First-principles data

With SevenNet-l3i5 (machine-learned potential), we obtain for orthorhombic Mo2 Ta1 Ti1 in No. 47 a lowest zone-center optical phonon frequency (negative if imaginary) of 107.0 cm-1.
With PET-MAD-S 1.6 (machine-learned potential), we obtain for tetragonal Ga1 O4 V1 in No. 82 a lowest zone-center optical phonon frequency (negative if imaginary) of 91.70 cm-1.
Calculations on rhombohedral ordered Bi₂Se₀.₅Te₂.₅ in No. 166 (uniaxial strain ∥ [11̄00]: +1.6%) with rVV10 yield a lowest zone-center optical phonon frequency (negative if imaginary) of 17.57 cm-1.
Calculations on orthorhombic C1 Si1 in No. 24 (-0.5% (001) biaxial strain) with DFT-PBEsol yield a lowest zone-center optical phonon frequency (negative if imaginary) of 223.8 cm-1.
Calculations on trigonal As1 Cl1 Se1 in No. 156 with rev-vdW-DF2 yield a lowest zone-center optical phonon frequency (negative if imaginary) of 106.5 cm-1, an average κL at 300 K of 3.753 W m-1 K-1, a lattice contribution to the thermal conductivity normal to the c axis at 300 K of 5.004 W m-1 K-1 and a mean phonon thermal conductivity κph at 300 K, excluding phonon-isotope scattering of 3.788 W m-1 K-1.
With DFT-r2SCAN, we obtain for cubic Al1 Cu1 Pd1 Rh1 in No. 216 (+2% (111) biaxial strain) a lowest zone-center optical phonon frequency (negative if imaginary) of 163.7 cm-1.
Calculations on orthorhombic Ru1 Ta5 in No. 65 with DFT-r2SCAN yield a lowest zone-center optical phonon frequency (negative if imaginary) of 104.1 cm-1.
With PET-OMat-S (machine-learned potential), we obtain for monoclinic Nb2 Re3 in No. 12 a lowest zone-center optical phonon frequency (negative if imaginary) of 101.2 cm-1.
With DFT-PBEsol, we obtain for hexagonal Ga3 Pt1 Rh2 Sc3 in No. 189 a lowest zone-center optical phonon frequency (negative if imaginary) of 80.15 cm-1.
With DFT-PBEsol, we obtain for rhombohedral ordered In₀.₆Ga₀.₂Al₀.₂N in No. 160 (-1.5% (101̄0) biaxial strain) a lowest zone-center optical phonon frequency (negative if imaginary) of 54.33 cm-1.
Calculations on Zr2RuGe in P21/m with DFT-r2SCAN yield a lowest zone-center optical phonon frequency (negative if imaginary) of 88.61 cm-1.
With rVV10, we obtain for trigonal Hf2 S2 Se4 Sn1 in No. 156 (+3% (0001) biaxial strain) a lowest zone-center optical phonon frequency (negative if imaginary) of 17.47 cm-1.
With EAM (force field), we obtain for MoNi5 in Cmmm a lowest zone-center optical phonon frequency (negative if imaginary) of 164.6 cm-1.
Calculations on ZrSeTe in C2/m with r²SCAN+rVV10 yield a lowest zone-center optical phonon frequency (negative if imaginary) of 64.87 cm-1.
With MACE-MPA-0 (machine-learned potential), we obtain for orthorhombic Al1 Cu4 W1 in No. 65 a lowest zone-center optical phonon frequency (negative if imaginary) of 118.7 cm-1.
Calculations on rhombohedral La2 Mg1 O6 Sn1 in No. 148 with DFT-r2SCAN yield a lowest zone-center optical phonon frequency (negative if imaginary) of -29.37 cm-1, an average high-frequency dielectric constant of 4.280, a directionally averaged long-wavelength refractive index of 2.069 and an extraordinary minus ordinary refractive index of -0.076.
Calculations on cubic Mn1 Nb2 V1 in No. 225 with MACE-MPA-0 (machine-learned potential) yield a lowest zone-center optical phonon frequency (negative if imaginary) of 180.6 cm-1.
With DFT-r2SCAN, we obtain for monoclinic Co1 Ir2 Ni1 in No. 12 a lowest zone-center optical phonon frequency (negative if imaginary) of 117.8 cm-1.
With rev-vdW-DF2, we obtain for tetragonal Hg1 Ta5 in No. 123 a lowest zone-center optical phonon frequency (negative if imaginary) of 39.20 cm-1.
With PET-MAD-S 1.6+D3(BJ) (machine-learned potential), we obtain for orthorhombic Li2 Na1 Rh3 Sn3 Zr3 in No. 44 (under an applied pressure of 9 GPa) a lowest zone-center optical phonon frequency (negative if imaginary) of 87.66 cm-1.
With DFT-PBEsol, we obtain for Ir4Ga3Ge in P4/mmm (on the lattice of Co4Ga3Ge) a lowest zone-center optical phonon frequency (negative if imaginary) of 88.08 cm-1.
Calculations on rhombohedral ordered Ga₀.₂Al₀.₈As₀.₆Sb₀.₄ in No. 160 with DFT-r2SCAN yield a lowest zone-center optical phonon frequency (negative if imaginary) of 40.96 cm-1, an average κL at 300 K of 33.73 W m-1 K-1, a lattice contribution to the thermal conductivity normal to the c axis at 300 K of 40.73 W m-1 K-1 and a mean phonon thermal conductivity κph at 300 K, excluding phonon-isotope scattering of 34.28 W m-1 K-1.
With rVV10, we obtain for rhombohedral Te2 W1 in No. 160 a lowest zone-center optical phonon frequency (negative if imaginary) of 116.2 cm-1.
With DFT-HSE06, we obtain for Sc2Ag3 in I4/mmm (at 5 GPa) a lowest zone-center optical phonon frequency (negative if imaginary) of 100.5 cm-1.